| formula | space group | system | method | remark | energy of formation [eV] |
|---|---|---|---|---|---|
| SiGe | Cm, no. 8 | neutral vacancy on the germanium sublattice (V_Ge) (next to 2 Ge and 2 Si), germanium-rich, 30 atoms/cell | MS2 | doubtful: it includes the strain energy of another functional's geometry | 4.05 |
| Cs3BrI2 | Cmmm, no. 65 | neutral vacancy on the iodine sublattice (V_I), supercell size: 24 atoms, reference: pure elements | PBEsol | - | 3.78 |
| HfZrO4 | P-4m2, no. 115 | neutral hafnium interstitial (Hf_i), supercell size: 24 atoms, reference: pure elements | PBE | doubtful: it includes the strain energy of another functional's geometry | 3.82 |
| GaAlN2 | P3m1, no. 156 | neutral vacancy on the aluminum sublattice (V_Al) (site 2 of 3), supercell size: 48 atoms, reference: pure elements | PBEsol | - | 9.13 |
| TaWMo | I4mm, no. 107 | neutral molybdenum on the tantalum site (Mo_Ta), supercell size: 27 atoms, reference: pure elements | LDA | doubtful: it includes the strain energy of another functional's geometry | 0.54 |
| Cu3Sn | P6_3/mmc, no. 194 | neutral copper on the tin site (Cu_Sn), copper-rich, 24 atoms/cell | LDA | doubtful: it includes the strain energy of another functional's geometry | 0.71 |
| Al3AsSb2 | Cm, no. 8 | neutral vacancy on the antimony sublattice (V_Sb), supercell size: 30 atoms, reference: pure elements | PBEsol | doubtful | 3.21 |
| ZnCd2SSe2 | Cm | neutral S interstitial, 30-atom cell, from the pure elements | PBE | - | 1.11 |
| BaRuNiAs2 | I-4m2, no. 119 | neutral vacancy on the barium sublattice (V_Ba), supercell size: 25 atoms, reference: pure elements | rev-vdW-DF2 | - | 2.35 |
| AgSnSe2 | R-3m, no. 166 | neutral boron at an interstitial site (B_i), supercell size: 28 atoms, reference: pure elements | PBE | - | 1.88 |
| 3R-CaSi2 | R-3m | neutral Ca vacancy, 48-atom cell, Si-rich | r²SCAN+D3(BJ) | doubtful: it includes the strain energy of another functional's geometry | 1.42 |
| MgZnO2 | P3m1 | neutral O vacancy (next to 4 Zn), 32-atom cell, from the pure elements | PBEsol | - | 3.94 |
| rock-salt ScN | - | neutral vacancy on the scandium sublattice (V_Sc), scandium-rich, 54 atoms/cell | PBEsol | doubtful: it includes the strain energy of another functional's geometry | 9.56 |
| Y4AsO4Cl | P2/m, no. 10 | neutral vacancy on the oxygen sublattice (V_O) (site 2 of 2), supercell size: 30 atoms, reference: pure elements | r2SCAN | doubtful: it includes the strain energy of another functional's geometry | 6.82 |
| BaSrNb2O6 | Cmmm | neutral H interstitial, 30-atom cell, from the pure elements | PBEsol | - | 1.39 |
| Mg5ZnO6 | C2/m, no. 12 | neutral vacancy on the oxygen sublattice (V_O) (next to 6 Mg), supercell size: 36 atoms, reference: pure elements | PBE | - | 6.65 |
| PdPtSbBi | P3m1, no. 156 | neutral vacancy on the antimony sublattice (V_Sb), supercell size: 36 atoms, reference: pure elements | MACE-MPA-0 (machine-learned potential) | - | 1.65 |
| matlockite PbFCl | - | neutral vacancy on the lead sublattice (V_Pb), supercell size: 24 atoms, reference: pure elements | SevenNet-0 (machine-learned potential) | - | 4.60 |
| Zn2SSe | P-4m2, no. 115 | neutral vacancy on the sulfur sublattice (V_S), supercell size: 32 atoms, reference: pure elements | PBE | - | 3.47 |
| Cd2SeTe | R3m, no. 160 | neutral cadmium on the tellurium site (Cd_Te) (site 2 of 2), supercell size: 32 atoms, reference: pure elements | PBEsol | doubtful: it includes the strain energy of another functional's geometry | 2.66 |
| HfSn2GeO8 | Imm2 | neutral O vacancy (site 2 of 4), 36-atom cell, from the pure elements | r2SCAN | - | 4.82 |
| TaSiC2 | P6_3mc, no. 186 | neutral silicon interstitial (Si_i), supercell size: 32 atoms, reference: pure elements | PET-OMAD-S (machine-learned potential) | - | 1.71 |
| PdSeO3 | - | neutral vacancy on the selenium sublattice (V_Se) in a sheet, supercell size: 20 atoms, reference: pure elements | LDA | doubtful: it includes the strain energy of another functional's geometry | 3.70 |
| In3GaN4 | P3m1, no. 156 | neutral vacancy on the gallium sublattice (V_Ga), supercell size: 32 atoms, reference: pure elements | r2SCAN | doubtful: it includes the strain energy of another functional's geometry | 5.98 |
| Pd | Fm-3m, no. 225 | neutral palladium interstitial (Pd_i), supercell size: 27 atoms, reference: pure elements | SevenNet-0 (machine-learned potential) | - | 4.12 |
| In3PAs2 | P3m1, no. 156 | neutral phosphorus on the arsenic site (P_As) (site 1 of 2), supercell size: 24 atoms, reference: pure elements | WC | doubtful: it includes the strain energy of another functional's geometry | 0.09 |
| Ga2AlN3 | P3m1 | neutral Ga vacancy (site 1 of 2), 24-atom cell, from the pure elements | PW91 | doubtful: it includes the strain energy of another functional's geometry | 6.73 |
| LaYNb2O8 | C2, no. 5 | neutral vacancy on the oxygen sublattice (V_O) (site 4 of 4), supercell size: 24 atoms, reference: pure elements | PBEsol | - | 6.19 |
| Ga2AlPAs2 | I-4m2 | neutral P-on-Ga antisite, 30-atom cell, from the pure elements | PBEsol | - | 2.45 |
| NbWMoSi6 | Fmm2, no. 42 | neutral vacancy on the silicon sublattice (V_Si) (next to 3 Mo, 1 Nb, 5 Si and 1 W), supercell size: 27 atoms, reference: pure elements | PBEsol | - | 3.26 |
| TiNiSi4 | R-3m, no. 166 | neutral vacancy on the nickel sublattice (V_Ni), supercell size: 24 atoms, reference: pure elements | MACE-MPA-0 (machine-learned potential) | - | 1.86 |
| In4Ga2P3As3 | P1, no. 1 | neutral arsenic on the phosphorus site (As_P) (site 3 of 3), supercell size: 24 atoms, reference: pure elements | PET-MAD-S 1.6+D3(BJ) (machine-learned potential) | - | -0.08 |